{"formula": "Bi2Cd2AuAg", "sg": "R3m", "case": "biaxially strained by +0.5% in the (0001) plane", "xc": "WC", "DOS within ~0.2 eV of E_F [states/eV per atom]": 0.360}
{"formula": "TiHfCuSb3", "sg": "Pmm2", "xc": "DFT-LDA", "DOS within ~0.2 eV of E_F [states/eV per atom]": 0.631}
{"formula": "NiPtGeSi", "sg": "P21", "xc": "DFT (r2SCAN)", "DOS within ~0.2 eV of E_F [states/eV per atom]": 0.395}
{"formula": "ordered NbMoS2.5Se1.5", "case": "free-standing 2D crystal", "xc": "rSCAN", "DOS within ~0.2 eV of E_F [states/eV per atom]": 0.501}